RPBE gives Bi diffusion along the Σ5(310)[001] STGB in fcc Cu (remark: the same calculation in r2SCAN missed its lab check; may depend on the cell's width) an activation energy for migration of the Bi interstitial or interstitialcy along [001] of 1.11 eV and an activation energy for migration of the Bi interstitial or interstitialcy along [1-30] of 1.28 eV.